With DFT-r2SCAN, we obtain for La₂PtO₅ (No. 15) a density of 7.87 g/cc, an energy above the convex hull of competing phases of 74 meV atom⁻¹ and an atomization energy per atom of 6.02 eV atom⁻¹.
Calculations on IrVO₃ (No. 162) with r2SCAN+U yield a density of 9.33 g/cc, an energy above the convex hull of competing phases of 90 meV atom⁻¹ and a N(EF) of 0.33 per eV per atom.
With r2SCAN+U, we obtain for CuSnO₃ (No. 2) a density of 6.60 g/cc and an energy above the convex hull of competing phases of 102 meV atom⁻¹.
With r2SCAN+rVV10, we obtain for InNbRuS₅ (No. 82) a density of 4.85 g/cc, an energy above the convex hull of competing phases of 156 meV atom⁻¹ and an atomization energy per atom of 4.74 eV atom⁻¹.
With r2SCAN+rVV10, we obtain for Ti₂SnO₅ (No. 147) a density of 4.62 g/cc, an energy above the convex hull of competing phases of 45 meV atom⁻¹ and an atomization energy per atom of 6.30 eV atom⁻¹.
Calculations on Mn₂PbAs₂ (No. 139) with DFT-r2SCAN yield a density of 7.18 g/cc, an energy above the convex hull of competing phases of 94 meV atom⁻¹, an atomization energy per atom of 3.27 eV atom⁻¹ and a N(EF) of 0.20 per eV per atom.
Calculations on TbFe2SiC (C2/c) with DFT-r2SCAN yield a density of 7.43 g/cc, an energy above the convex hull of competing phases of 84 meV atom⁻¹ and a N(EF) of 0.29 per eV per atom.
With DFT-r2SCAN, we obtain for TiNbVIn (No. 216) a density of 7.22 g/cc, an energy above the convex hull of competing phases of 18 meV atom⁻¹, an atomization energy per atom of 4.70 eV atom⁻¹ and a N(EF) of 0.35 per eV per atom.
With DFT-r2SCAN, we obtain for Ni₅Pd₃ (No. 123) a density of 10.36 g/cc, an energy above the convex hull of competing phases of 48 meV atom⁻¹, an atomization energy per atom of 4.41 eV atom⁻¹ and a N(EF) of 1.10 per eV per atom.
Calculations on CeYPaO₆ (No. 156) with DFT-r2SCAN yield a density of 7.79 g/cc, an energy above the convex hull of competing phases of 20 meV atom⁻¹ and an atomization energy per atom of 7.40 eV atom⁻¹.
Calculations on Rb2GeF6 (Cc) with DFT-r2SCAN yield a density of 3.49 g/cc and an atomization energy per atom of 4.01 eV atom⁻¹.
Calculations on TaB6 (P63/mmc) with DFT-r2SCAN yield a density of 7.38 g/cc, an energy above the convex hull of competing phases of 380 meV atom⁻¹, an atomization energy per atom of 6.41 eV atom⁻¹ and a N(EF) of 0.34 per eV per atom.